Calculated properties

The Sb_Ge–V_Ge pair in diamond-cubic germanium (space group Fd-3m) (at the measured lattice, charge -2, spin 1/2, about Cs symmetry, nucleus: Ge with 4 Ge at 2.45 to 2.49 Å, 4.3 Å from the atom with the most spin, mean of 2 alike) was studied in r2SCAN on HSE06 geometries (remark: probably depends on the cell's size; the isotropic part lacks core polarization), where its isotropic ⁷³Ge hyperfine coupling a equals -8.26 MHz and its axial ⁷³Ge hyperfine coupling b (A∥ = a + 2b) equals -2.06 MHz.